Computed values

| crystal | symmetry | case | method | remark | result |
|---|---|---|---|---|---|
| Zn2SnO4 | P4122 | Al on Sn's site | DD-RSH-CAM | the host's gap may be too wide; this method missed its lab check | (1−/1+) charge transition level above the VBM 2.15 eV; (1−/1+) charge transition level below the CBM 2.63 eV |
| 4H-silicon carbide | - | Al-on-Si substitution next to a Si monovacancy, Si h site and Si k site, spin polarization 1 μB at q=0, 2 μB at q=-1, metastable atomic arrangement at q=0 | HISS | the same atoms are lower as another defect; may be a broken-symmetry spin state; the spin is unsure; the pair isn't bound at some charges; this method missed its lab check | (1−/0) charge transition level above the VBM 0.72 eV; (1−/0) charge transition level below the CBM 2.97 eV |
| cubic boron arsenide | - | Be-on-B substitution next to the H interstitial, ground-state configuration in each charge state | r2SCAN | the pair may not be bound; not checked against measurements | (2−/0) charge transition level above the VBM 1.21 eV; dε(0/-2)/dP, referenced to the VBM 8 meV/GPa; shift per unit pressure of the (0/-2) trap depth measured from the conduction band edge, E_C − E_T -15 meV/GPa |
| α-alumina | - | Ge-on-Al substitution next to an O monovacancy, total spin moment of 1 μB in the 0 charge state and 0 μB in the -1 charge state | DD-r2SCAN | - | (1−/0) charge transition level above the VBM 7.27 eV; (1−/0) charge transition level below the CBM 2.87 eV |